| formula | symmetry | system | functional | remark | result |
|---|---|---|---|---|---|
| germanium dioxide (GeO2) | P42/mnm, no. 136 | slip on (001) with slip vector [110], interplanar spacing 1.44 Å at the slip plane | r²SCAN | not checked against measurements; a relaxation didn't converge; the crystal came apart on this path, so it's no barrier to slip | unstable SFE with out-of-plane relaxation only 5476 mJ/m²; fractional slip displacement at the energy maximum, relaxed only along the plane normal 0.46; peak restoring shear stress from the GSFE curve, normal-only relaxation 46.99 GPa |
| magnesium oxide (MgO) | Fm-3m, no. 225 | 1/2[1-10](110) slip, compressed by 3% perpendicular to the plane, with the work term for that constant stress included | HSE06 on r2SCAN geometries | not checked against measurements | unstable SFE with out-of-plane relaxation only 1438 mJ/m² |
| copper dialuminide (CuAl2) | I4/mcm, no. 140 | 1/2[1-11](011) slip, interplanar spacing 1.19 Å at the slip plane | PBEsol on r2SCAN geometries | not checked against measurements | unstable SFE with out-of-plane relaxation only 957 mJ/m² |
| boron arsenide (BAs) | F-43m, no. 216 | 1/2[1-10](111) slip, shuffle-type slip, 10×10²⁰ e⁻/cm³ of free carriers | LDA on r2SCAN geometries | not checked against measurements | unstable stacking fault energy γ_usf with in-plane relaxation also allowed 2400 mJ/m² |